Computed values

formula	symmetry	theory	mean atomic volume [A^3/atom]
TaZnAl₂	P4/mmm	MS1	15